Q: What does rev-vdW-DF2 give for Ru(C2H5)Cp(CO)2 adsorbed on Ru(0001) precovered with 1.9 (Cp) per nm² (periodic surface cell of 1.59 square nanometres)?
A: The net Bader charge on the adsorbate is -1.11 e, the work function change on adsorption is -0.22 eV and the highest harmonic wavenumber of the adsorbate is 3162 cm-1.

Q: What does LAK on r2SCAN geometries give for an In atom (bonded to 6 O; 3.72 Å from the defect) at an O vacancy holding two H (charge 0; as two H on metals; the missing O was bonded to 2 In and 1 Ga; nearest metals Ga at 1.9 Å, In at 2.0 Å, In at 2.5 Å, Zn at 3.1 Å and Ga at 3.4 Å) in amorphous InGaZnO4 (cooled at 3 K/ps) (remark: such values missed their lab check, which had only other elements; a learned potential made the glass)?
A: The quadrupole coupling C_Q of ¹¹⁵In is -234 MHz.

Q: What does transition-state theory on rev-vdW-DF2//r2SCAN+rVV10 give for the reaction O-H* + Hf(MeCp)2Me(OMe) → O-Hf(MeCp)2Me* + MeOH (Hf(MeCp)2Me(OMe) = methoxo(methyl)bis(methylcyclopentadienyl)hafnium) at a full inhibitor layer of aniline (bound by aniline + OH* → C6H6N* + H2O; 4.2 per nm²), less one molecule per cell, on non-crystalline HfO2 with 6.7 surface OH groups per square nanometer (1.19 nm² surface unit cell, gas-phase pressure of 10 Pa) (remark: not checked against measurements; a surface atom is drawn up, over an unknown barrier; an unconfirmed saddle; one patch of a glass that a learned potential made; with estimated vibrations)?
A: The log10 of the net rate per site in s⁻¹, ignoring competing reactions (150 °C) is -21.2, the log10 of the net rate per site in s⁻¹, ignoring competing reactions (250 °C) is -17.9 and the log10 of the net rate per site in s⁻¹, ignoring competing reactions (350 °C) is -15.7.

Q: What does ωB97X-D3(BJ) give for gaseous Ga(acac)⁺ (doublet, cation of: (acetylacetonato)gallium)?
A: The Hirshfeld charge on the Ga atom is 0.77 e, the Hirshfeld charge on the acetylacetonato ligand is 0.23 e, the Hirshfeld spin population on the Ga atom is 0.84 and the Hirshfeld spin population on the acetylacetonato ligand is 0.16.

Task: estimate the harmonic transition-state theory on optB88-vdW//rev-vdW-DF2 result for the reaction Rh(acac)* + H* → Rh* + Hacac* on Si-terminated MnP-type RhSi(011) (axes b < a < c) (Hacac: acetylacetone (enol), acac: acetylacetonate) (remark: the same calculation in rev-vdW-DF2 missed its lab check on barriers; the saddle is only one stage's, and another may be higher; the barrier may be far too high, as the path may not begin at the reactant's lowest pose; DFT didn't follow the whole path).
Answer: log10 of the forward rate constant in s⁻¹ (200 °C, per site at unit coverages) -5.2, log10 of the forward rate constant in s⁻¹ (300 °C, per site at unit coverages) -1.7, log10 of the forward rate constant in s⁻¹ (400 °C, per site at unit coverages) 0.8 and log10 of the backward rate constant in s⁻¹ (300 °C, per site at unit coverages) 10.2

Task: estimate the LAK ΔSCF on r2SCAN geometries result for an O atom (neighbours Ga at 1.78 Å (which has 4 O), Ga at 1.82 Å (4 O); 2.53 Å from the defect) at interstitial H (charge -1; as H on metal; nearest metals Ga at 1.6 Å, Ga at 2.2 Å, Ga at 2.5 Å, Ga at 2.6 Å and Ga at 3.2 Å) in amorphous Ga2O3 (remark: not checked against measurements; a learned potential made the glass; usually not the lowest form at this charge; includes a lasting rearrangement of the glass; without the cell's charged background, about 0.2 eV higher per unit of positive charge).
Answer: core-level O 1s binding-energy shift (relative to its element's mean in the defect-free film) -0.95 eV

Q: What does harmonic transition-state theory on RPBE//rev-vdW-DF2 give for the dissociation of adsorbed Co(CO)3(NO) into adsorbed Co(CO)2(NO) and CO on the Si-terminated CoSi2(111) surface precovered with 16.1 silicon atoms per nm² (periodic surface cell of 1.12 square nanometres)?
A: The log10 of the backward rate constant in s⁻¹ (300 °C, per site at unit coverages) is 6.7 and the log10 of the reaction probability per collision from the gas (300 °C) is -19.5.

Task: estimate the HSE06-D3(BJ)//r2SCAN+rVV10 result for the reaction GeH4(g) + Cl* → GeH3* + HCl(g) (exchange with a surface group; the two bonds swap partners) at a surface Ge atom next to Ge on Cl/Si(001)-(2×1) (2.36 nm² simulation cell) (remark: not checked against measurements).
Answer: adsorption energy before reaction (negative if bound) -0.19 eV, reaction energy (from the separated reactants to the separated products) -0.06 eV and reaction energy (from the separated reactants to the adsorbed products, before desorption) 0.08 eV